Computed values

SevenNet-l3i5 (machine-learned potential) gives a (1 0 0) slab of Cl₂Cs₂F₄Rh (I4/mmm, no. 139) (3.5 Å thin film) a surface energy of 0.15 J/m2. vdW-DF-C09 predicts that a neutral germanium-on-nickel antisite defect (GeNi) in Ge₂LaNiRu (I4̄m2, no. 119) (25-site supercell) has a density of states within about 0.4 eV of the Fermi level of 0.695 states/eV per atom. DFT-HSE06 predicts that a (1 1 0) slab of Mn₃Ni₅Pt₂ (Pmmm, no. 47) (8.4 Å thin film) (remark: doubtful: it includes the strain energy of another functional's geometry) has a surface energy of 1.60 J/m2. DFT-PBEsol predicts that CsMnInCl6 (P312) has a mean electron effective mass of 1.05 m_e.